{"formula": "monoclinic dicopper tin trisulfide", "xc": "r²SCAN", "per-axis rms displacement of Cu atoms from equilibrium at 298 K [Å]": 0.128, "per-axis rms displacement of Sn atoms from equilibrium at 298 K [Å]": 0.096, "per-axis rms displacement of S atoms from equilibrium at 298 K [Å]": 0.099}
{"formula": "Al3 As2 Cu1 Se2", "sg": "P-4m2, #115", "xc": "r2SCAN + SOC", "remark": "The undoped crystal's own electrons and holes change the coefficient by 10 μV/K or more up to 10¹⁸ per cm³ at 900 K, and the second set's often at heavier doping and lower temperature too. Those values hang on the gap, and on giving electrons and holes the same relaxation time. r2SCAN usually makes a gap too narrow. HSE06 gives these bands a gap of 1.97 eV", "intrinsic electrical conductivity divided by the relaxation time at 600 K [×10¹⁸ per Ω m s]": 2.1e-05}
{"formula": "La2Pd6AuB", "sg": "C2/m", "case": "197Au Mössbauer spectrum", "xc": "r²SCAN", "Au quadrupole splitting [mm/s]": -4.23, "EFG tensor eigenvalue Vzz for Au [×10²¹ V/m²]": -39.7, "gold electric field gradient (EFG) asymmetry parameter": 0.16}
{"formula": "Ca1 Li1 N3 Np1", "sg": "P2_1/m, #11", "xc": "r2SCAN shifted to the HSE06 gap", "direct absorption edge (α = 10 μm⁻¹) [eV]": 3.10}
{"formula": "ZnS", "sg": "P3m1", "case": "holes", "xc": "HSE06 + SOC", "(PF/τ)_max (300 K) [×10¹⁰ W/(m K² s)]": 10, "(PF/τ)_max (600 K) [×10¹⁰ W/(m K² s)]": 30, "(PF/τ)_max (900 K) [×10¹⁰ W/(m K² s)]": 52}
{"formula": "B2 Nb1 Ni1", "sg": "Pnma, #62", "xc": "r2SCAN + SOC", "remark": "The undoped crystal's own electrons and holes change the coefficient by 10 μV/K or more up to 10²¹ per cm³ at 300 K, up to 10²¹ at 600 K and up to 10²¹ at 900 K, and the second set's often at heavier doping and lower temperature too. Those values, of which some even have their sign reversed, hang on the overlap, and on giving electrons and holes the same relaxation time. r2SCAN can close a real gap", "c-axis Seebeck coefficient αc (undoped, T = 300 K) [uV/K]": -2}
{"formula": "Sr2Ag3AuGa4", "sg": "P-4m2", "case": "197Au Mössbauer spectrum", "xc": "r²SCAN", "Au quadrupole splitting [mm/s]": 0.63, "EFG tensor eigenvalue Vzz for Au [×10²¹ V/m²]": 5.92, "gold electric field gradient (EFG) asymmetry parameter": 0.00}
{"formula": "N1 Nd3 S3", "sg": "Pnma, #62", "xc": "r²SCAN", "polaron mass for holes [m_0]": 1.7}
{"formula": "rock salt neptunium nitride", "xc": "r²SCAN", "net spin moment [μ_B/atom]": 1.86, "measured": "saturation moment per atom 0.7 μB (NaCl type, extrapolated to 0 K)"}
{"formula": "Al1 Au6 Mn1", "sg": "I4/mmm, #139", "xc": "r2SCAN + SOC", "Mn orbital magnetic moment (spin quantization axis along c) [μB]": 0.016, "Al orbital magnetic moment (spin quantization axis along c) [μB]": -0.005, "Mn orbital moment for magnetization along the a axis [μB]": -0.010}
{"formula": "Au2 La1 Y2", "sg": "P4/mbm, #127", "xc": "r²SCAN", "EFG tensor eigenvalue Vzz for Au [×10²¹ V/m²]": -22.1, "gold electric field gradient (EFG) asymmetry parameter": 0.33, "unsigned quadrupole coupling constant (QCC) of Au [MHz]": 292, "highest pure quadrupole resonance frequency of gold [MHz]": 149}
{"formula": "Ba2 La1 Nb1 O6", "sg": "C2/m, #12", "case": "substitutional fluorine on the oxygen site (F(O)), Wyckoff 4i, x = 0.27, y = 0, z = 0.2, growth conditions giving the defect its lowest formation energy", "xc": "r2SCAN with HSE06 band edges", "remark": "further charges may be stable", "midgap formation energy [eV]": -1.03}
{"formula": "Au1 C2 P1 Ta4", "sg": "P-6m2, #187", "xc": "r²SCAN", "EFG tensor eigenvalue Vzz for P [×10²¹ V/m²]": -0.18}
{"formula": "Mo4 O15 Y2", "sg": "P2_1/c, #14", "case": "hole carriers", "xc": "r2SCAN + SOC", "remark": "The holes are so heavy that they may hop rather than move in bands, which the calculation assumes", "(PF/τ)_max (600 K) [×10¹⁰ W/(m K² s)]": 5.7, "(PF/τ)_max (900 K) [×10¹⁰ W/(m K² s)]": 5.8}
{"formula": "Bi3NF6", "sg": "Pbcm", "xc": "r²SCAN", "Fröhlich coupling constant α for electrons": 3.74, "polaron binding energy for electrons [meV]": 174, "electron effective mass including polaronic renormalisation [m_0]": 2.2}
{"formula": "Ga3 N4 Sc1", "sg": "Cm, #8", "case": "substitutional magnesium on the scandium site (Mg(Sc)), at the chemical potential limit most favorable to the defect", "xc": "r2SCAN with HSE06 band edges", "remark": "further charges may be stable", "midgap formation energy [eV]": 0.08}
{"formula": "cubic titanium pyrophosphate", "sg": "Pa-3, #205", "case": "hole carriers", "xc": "r2SCAN + SOC", "remark": "The holes are so heavy that they may hop rather than move in bands, which the calculation assumes", "(PF/τ)_max (300 K) [×10¹⁰ W/(m K² s)]": 11, "(PF/τ)_max (600 K) [×10¹⁰ W/(m K² s)]": 11, "(PF/τ)_max (900 K) [×10¹⁰ W/(m K² s)]": 11}
{"formula": "CaNi3PtB", "sg": "P6/mmm", "xc": "r²SCAN", "nickel electric field gradient (EFG) asymmetry parameter": 0.03, "EFG tensor eigenvalue Vzz for Pt [×10²¹ V/m²]": -10.1, "platinum electric field gradient (EFG) asymmetry parameter": 0.00}
{"formula": "Fe4 In1 Ir2 Si1", "sg": "P-4m2, #115", "case": "Ir-193 Moessbauer spectrometry", "xc": "r²SCAN", "Ir quadrupole splitting [mm/s]": 0.49, "EFG tensor eigenvalue Vzz for Ir [×10²¹ V/m²]": 2.95, "iridium electric field gradient (EFG) asymmetry parameter": 0.69}
{"formula": "diamond-cubic germanium", "case": "substitutional indium next to substitutional gallium (In(Ge)–Ga(Ge))", "xc": "r²SCAN", "Eb for Ga(Ge) (q = -1) + In(Ge) (q = -1) → (Ga(Ge)-In(Ge)) (q = -2) (energy released on pairing) [eV]": -0.56}
{"formula": "B4 Ir4 Sm1", "sg": "P4_2/n, #86", "xc": "r²SCAN", "EFG tensor eigenvalue Vzz for Ir [×10²¹ V/m²]": -11.2, "iridium electric field gradient (EFG) asymmetry parameter": 0.99, "unsigned quadrupole coupling constant (QCC) of Ir [MHz]": 221, "highest pure quadrupole resonance frequency of iridium [MHz]": 127}
{"formula": "Cu1 Ga1 Mg2 Se4", "sg": "I-42m, #121", "xc": "GW (G0W0 from r2SCAN)", "calculated band gap Eg [eV]": 2.41}
{"formula": "Mn2 O6 Sc1", "sg": "P-31m, #162", "xc": "r2SCAN+U", "G [GPa]": 58.2, "Young's modulus E [GPa]": 158, "universal anisotropy": 0.13}
{"formula": "Co2 Sc2 Ti1", "sg": "C2/c, #15", "xc": "r2SCAN + SOC", "scandium orbital moment m_orb for the [0.07 0 1] spin direction [μB]": -0.002, "cobalt orbital moment m_orb for the [0.07 0 1] spin direction [μB]": 0.015, "m_orb(Sc) for M ∥ b [μB]": 0.000, "m_orb(Co) for M ∥ b [μB]": 0.012}
{"formula": "BN(100) [F-43m]/Pb2ZrTiO6(110) [I4mm] [perovskite (100)] interface", "xc": "r2SCAN+rVV10 with HSE06 band edges", "remark": "this method missed its lab check", "ΔEc (BN relative to Pb2ZrTiO6) [eV]": 3.56}
{"formula": "Cd2 O1 Se1", "sg": "I-42d, #122", "case": "antisite cadmium on the selenium sublattice (Cd(Se)), at the chemical potential limit most favorable to the defect", "xc": "r2SCAN with HSE06 band edges", "midgap formation energy [eV]": -0.33}
{"formula": "rhombohedral LaAlO3", "sg": "R-3c", "case": "N on O's site next to a vacancy of O", "xc": "PBE0", "remark": "N_O–v_O(+5) may not be converged", "(5+/3+) charge transition level above the VBM [eV]": 1.32}
{"formula": "Au2 Ba3 Zn2", "sg": "Immm, #71", "case": "Au-197 Moessbauer spectrometry", "xc": "r²SCAN", "Au quadrupole splitting [mm/s]": 2.40, "EFG tensor eigenvalue Vzz for Au [×10²¹ V/m²]": 22.4, "gold electric field gradient (EFG) asymmetry parameter": 0.22}
{"formula": "Au2 Cl8 Mn1", "sg": "C2/c, #15", "xc": "r2SCAN+U+rVV10", "EFG tensor eigenvalue Vzz for Au [×10²¹ V/m²]": -3.54, "gold electric field gradient (EFG) asymmetry parameter": 0.92}
{"formula": "Co2 Mg1 Ti1", "sg": "P4/mmm, #123", "xc": "r2SCAN + SOC", "Co orbital moment for magnetization along the a axis [μB]": 0.048}
{"formula": "Cu1 Mn1 S4 Zn2", "sg": "I-42m, #121", "xc": "r²SCAN", "r.m.s. amplitude of thermal vibration of S along the c-axis at T = 298 K [Å]": 0.100, "root-mean-square displacement of sulfur perpendicular to the c axis at 298 K [Å]": 0.104}
{"formula": "tetragonal platinum(II) sulfide", "xc": "PBE0", "heat of formation [eV/atom]": -0.65, "measured": "formation enthalpy -81.671 kJ/mol (298 K)"}